When Si on La's site next to Y on La's site in hexagonal La2O3 [P-3m1] (charge 0, spin 1/2, about Cs symmetry, nucleus: Si with 4 O at 1.64 to 1.68 Å, 1 Y at 3.19 Å and 2 La at 3.24 Å, part of the defect, 3.19 Å from the atom with the most spin) is calculated with HSE (remark: this charge is never the stable one; the isotropic part lacks core polarization), the ²⁹Si isotropic hyperfine coupling constant is -16.9 MHz and the A_dip(²⁹Si) (A∥ = A_iso + 2A_dip) is -0.37 MHz.
We ran r2SCAN+rVV10 on the chlorine interstitial (Cl(i)) in rhombohedral bismuth triselenide and found that its Cl–Se nearest-neighbour bond length for charge +1 is 2.64 Å.
When the fluorine-lanthanum pair (F(O)–La(Hf)) in HZO [Pc] (polar orthorhombic phase, Hf and Zr in alternate (001) planes, charge -1, spin 1/2, on the O site with 1 Hf and 2 Zr at a mean 2.11 Å, about C1 symmetry, nucleus: Hf with 7 O at 2.05 to 2.23 Å, 3.38 Å from the atom with the most spin) is calculated with DD-PBE0 on HSE06 geometries (remark: hardly checked against measurements for such a metal; the isotropic part lacks core polarization), the isotropic hyperfine coupling constant of ¹⁷⁷Hf is 28.8 MHz and the axial part (A∥ − A_iso)/2 of the ¹⁷⁷Hf hyperfine tensor is -0.86 MHz.
When a single molybdenum adatom on the (110) surface of tungsten whose outermost layer is 25 at.% molybdenum is calculated with transition-state theory on PBEsol with r2SCAN+rVV10's prefactor (remark: not checked against measurements; the added element's arrangement is assumed), the surface-diffusion hop rate per path, lowest-barrier direction, 25 °C is 0.052 s⁻¹, the surface-diffusion hop rate per path, lowest-barrier direction, 100 °C is 28 s⁻¹, the surface-diffusion hop rate per path, lowest-barrier direction, 250 °C is 37000 s⁻¹ and the surface-diffusion hop rate per path, lowest-barrier direction, 400 °C is 2e+06 s⁻¹.
When vacancy-mediated migration of beryllium in tantalum mononitride [P-6m2] (on N's site, paired with a vacancy of N) is calculated with r²SCAN, the Bader charge on Be in the most stable configuration is 1.06 e, the local magnetic moment on Be in the most stable configuration is 0.05 Bohr magnetons, the ground-state relaxation volume is 5.5 Å^3 and the d_min(Be-Ta) in the lowest-energy configuration is 2.24 Å.
When the SiH3CH3* → CH3* + SiH3* step on Si-terminated tetragonal-phase MoSi2(112) at a PF3 pre-coverage of 4.0 nm⁻² (1.24 nm² cell) is calculated with harmonic transition-state theory on rev-vdW-DF2 (remark: this method missed its lab check on clean surfaces' barriers; the layer has a lower arrangement that the search missed; counts from the reactant's rearranged layer; the top may be too high, as its layer is in a higher form than the reactant's; the search may have missed a lower arrangement of the layer; only an estimate, as no saddle converged), the log10 of the reactive sticking coefficient at 300 °C, neglecting site blocking by the layer is -17.9.
We ran PBEsol ΔSCF on r2SCAN+rVV10 geometries on a surface Hf atom (bonded to 6 O, and to O of the adsorbate; 3.0 Å below the adsorbate-free surface's top heavy atom) beside the adsorbed product of the step O-H* + Ti(OiPr)4 → O-Ti(OiPr)3* + iPrOH on OH-terminated amorphous HfO2 (6.7 OH nm⁻²) (coverage 0.84 per nm²) (remark: its lab check passed, but had no case like this; one small patch, and a learned potential made the glass; its calibration, in a metal, may not carry over; the product may have lower forms; less sure for a transition metal in a compound) and found that its Hf 4f7/2 core-level binding energy (CLBE, from the surface's pre-adsorption vacuum level, aligned to one measured peak) is 20.59 eV.
We ran DD-PBE0 on HSE06 geometries on nickel replacing silicon (Ni(Si)) in zinc-blende SiGe [F-43m] (an ordered alloy, charge -1, spin 1/2, about Cs symmetry, nucleus: Ge with 1 Ni at 2.29 Å and 3 Si at 2.35 to 2.43 Å, 2.29 Å from the atom with the most spin) (remark: not the lowest state that a search found; not HSE06's ground state; the isotropic part lacks core polarization) and found that its ⁷³Ge isotropic HF parameter a is 7.99 MHz and its b(⁷³Ge) (hyperfine tensor with A∥ = a + 2b) is 1.15 MHz.